Simulation summary

ahlfeldite (NiSeO3·2H2O), calculated at 300 K by r2SCAN+U → single-grain lattice thermal conductivity κl (a axis, 100 nm grain) 3.1 W/mK, κL ∥ b (within one 100 nm grain) 2.1 W/mK, intragrain lattice thermal conductivity along c for a grain size of 100 nm 2.2 W/mK
V2ScO6 (Cm) by r2SCAN+U and HSE06 → highest polar LO phonon frequency 1065 cm^-1
Ba3Tm2O5Cl2 (I4/mmm) by DFT-r2SCAN (remark: without LO-TO splitting) → maximum zone-center phonon frequency (no LO-TO splitting) 705 cm^-1
ZnCd2Se3 (Imm2) by r2SCAN and r2SCAN+rVV10 (remark: signs depend on the cell's orientation) → electronic contribution to the electro-optic coefficient r42 2.92 pm/V, electronic contribution to the electro-optic coefficient r23 2.92 pm/V, electronic contribution to the electro-optic coefficient r51 -2.59 pm/V, electronic contribution to the electro-optic coefficient r13 -2.61 pm/V, electronic contribution to the electro-optic coefficient r33 0.12 pm/V
Na2Si2O5 (P21/c) by DFT-r2SCAN → optical dielectric constant 2.30, ε_ion 2.68, refractive index 1.52, birefringence δ 0.013, R (below Eg) 0.042, clamped-ion polarisability 8.43 Å³ per formula unit [measured: refractive index 1.515 (monoclinic, at 589 nm, greatest principal value)]
Mo2EuKO8 (P-1) by DFT-r2SCAN → rms displacement of Mo along the a axis at 298 K 0.083 Å, b-axis RMS displacement of Mo at 298 K 0.094 Å, u_rms of Mo along c at 298 K 0.090 Å, rms displacement of O along the a axis at 298 K 0.110 Å, b-axis RMS displacement of O at 298 K 0.114 Å, u_rms of O along c at 298 K 0.115 Å
Ga2TeSeS (Cc) by r2SCAN and r2SCAN+rVV10 (remark: signs depend on the cell's orientation) → Pockels coefficient r33 4.20 pm/V, Pockels coefficient r13 -3.43 pm/V, Pockels coefficient r11 2.70 pm/V, Pockels coefficient r23 -1.76 pm/V, Pockels coefficient r51 -1.53 pm/V, Pockels coefficient r42 -1.41 pm/V
V3RbCs2F12 (P-1) by r2SCAN+U → constant-volume specific heat (Cv, 298 K) 0.523 J/g·K
scheelite-type YbLiF4, calculated at 600 K by DFT-r2SCAN → frequency below which phonons contribute 50% of κL in 100 nm grains 56 cm^-1, frequency below which phonons contribute 90% of κL in 100 nm grains 292 cm^-1
AgMnSnS4 (Imma), at 300 K by DFT-r2SCAN → lattice contribution to the thermal conductivity 2.2 W/mK, phonon thermal conductivity of the isotopically pure crystal 2.2 W/mK, lattice thermal conductivity at a crystallite size of 100 nm 1.5 W/mK, lattice contribution to the thermal diffusivity 1.2 mm²/s, CV per unit volume 1.81 MJ/(m³ K), heat-capacity-weighted anharmonic phonon linewidth as a percentage of frequency 2.9
In4Cu3AgTe8 (P1) by DFT-r2SCAN → dE_g/dT due to thermal expansion at 300 K -0.10 meV/K, lattice expansion contribution to the zero-point renormalization of the band gap -13 meV, thermal expansion contribution to the band gap renormalization at 300 K (including zero-point expansion) -30 meV
YbOBr (P4/nmm), calculated at 600 K by r2SCAN+rVV10 → single-grain lattice thermal conductivity κl (a axis, 100 nm grain) 3.6 W/mK, κL ∥ b (within one 100 nm grain) 3.6 W/mK, intragrain lattice thermal conductivity along c for a grain size of 100 nm 0.27 W/mK
Cu3AsSeS3 (Cm) by r2SCAN + spin-orbit coupling (remark: The undoped crystal's own electrons and holes change the coefficient by 10 μV/K or more up to 10²⁰ per cm³ at 300 K, up to 10²¹ at 600 K and up to 10²¹ at 900 K, and the second set's often at heavier doping and lower temperature too. Those values hang on the overlap, and on giving electrons and holes the same relaxation time. r2SCAN can close a real gap. HSE06 gives these bands a gap of 0.39 eV) → Seebeck coefficient α (undoped, direction of maximum σ, T = 300 K) 26 μV/K, Seebeck coefficient α (undoped, direction of maximum σ, T = 600 K) 44 μV/K, Seebeck coefficient α (undoped, direction of maximum σ, T = 900 K) 43 μV/K, Seebeck coefficient S of the undoped material at 300 K along the axis of second-highest conductivity 41 μV/K, Seebeck coefficient S of the undoped material at 600 K along the axis of second-highest conductivity 20 μV/K, Seebeck coefficient S of the undoped material at 900 K along the axis of second-highest conductivity 16 μV/K
PdAl (P213), at 300 K by DFT-r2SCAN → heat-carrier mean free path (median) 58 nm, median group velocity vg of the heat carriers 2.9 km s⁻¹, thermal-conductivity-weighted median phonon lifetime 16 ps
AgYS2 (P3m1) by DFT-r2SCAN → theoretical band gap 2.51 eV
Sc2P3N7 (P-42_1m) by DFT-r2SCAN → constant-volume specific heat (Cv, 298 K) 0.626 J/g·K
Pb4TiO6 (Cc), holes by HSE06 + spin-orbit coupling → thermoelectric power at 600 K and a carrier density of 1e+18 cm⁻³ 720 μV/K, thermoelectric power at 600 K and a carrier density of 1e+19 cm⁻³ 522 μV/K, thermoelectric power at 600 K and a carrier density of 1e+20 cm⁻³ 324 μV/K, thermoelectric power at 600 K and a carrier density of 1e+21 cm⁻³ 123 μV/K
ZnGe2F6 (C2/c) by r2SCAN and r2SCAN+rVV10 → εs 6.1
BeGeAsP (I2_12_12_1) by DFT-r2SCAN → highest thickness-shear piezoelectric coupling K² 0.3 %, largest effective e31 of a substrate-clamped film 0.15 C m⁻², energy-harvesting figure of merit FOM_max 0.2 GPa
CuDy3GeS7 (P6_3), calculated at 600 K by DFT-r2SCAN → cubic force at classical thermal amplitudes (% of harmonic) 24, 100 × τ_4ph⁻¹/τ_total⁻¹ for heat-carrying modes 15, wave-like tunneling share of κL in percent 23
hexagonal SmH3 (P-3c1) by r2SCAN + spin-orbit coupling (remark: The undoped crystal's own electrons and holes change the coefficient by 10 μV/K or more up to 10¹⁸ per cm³ at 300 K, up to 10¹⁹ at 600 K and up to 10¹⁹ at 900 K, and the second set's often at heavier doping and lower temperature too. Those values hang on the gap, and on giving electrons and holes the same relaxation time. r2SCAN usually makes a gap too narrow. In the DFT code and without spin-orbit coupling, HSE06 gives these bands a gap of 0.43 eV) → ratio of a-axis electrical conductivity to relaxation time at 300 K without doping 0.052 ×10¹⁸ per Ω m s, ratio of a-axis electrical conductivity to relaxation time at 600 K without doping 0.56 ×10¹⁸ per Ω m s, ratio of a-axis electrical conductivity to relaxation time at 900 K without doping 1.6 ×10¹⁸ per Ω m s, undoped electrical conductivity over relaxation time along the c axis at 300 K 0.056 ×10¹⁸ per Ω m s, undoped electrical conductivity over relaxation time along the c axis at 600 K 0.60 ×10¹⁸ per Ω m s, undoped electrical conductivity over relaxation time along the c axis at 900 K 1.7 ×10¹⁸ per Ω m s
SnAg3Y3S8 (R-3m), hole carriers by HSE06 + spin-orbit coupling → thermoelectric power at 600 K and a carrier density of 1e+18 cm⁻³ 665 μV/K, thermoelectric power at 600 K and a carrier density of 1e+19 cm⁻³ 467 μV/K, thermoelectric power at 600 K and a carrier density of 1e+20 cm⁻³ 270 μV/K, thermoelectric power at 600 K and a carrier density of 1e+21 cm⁻³ 85 μV/K
In2Hg2Sr (I4/mmm) by DFT-r2SCAN → a-axis plasma energy 6.1 eV, plasma energy along the c axis 5.2 eV
Mg2V2O7 (P-1) by DFT-r2SCAN → percent a-axis strain at 1% volumetric strain 0.16, axial strain εb (%) at a volume strain of 1% 0.37, percent change in lattice parameter c per 1% change in volume 0.47